Compound	Space group	Theory	Result
Sr4TiSnO8 (strontium titanium tin oxide)	C2/m	DD-r2SCANH	calculated band-gap energy 5.98 eV
SrBaCu2As2 (strontium barium copper arsenide)	P-3m1	r2SCAN	lowest Γ-point phonon frequency excluding acoustic modes (imaginary reported as negative) 77.76 cm⁻¹